lithium titanium oxide Li3Ti8O16 [P-4m2, No. 115] | PBE | DOS within ~0.4 eV of EF: 0.289 states/eV per atom
Pd4Te7S [R3] | PBE | DOS within ~0.4 eV of EF: 0.580 states/eV per atom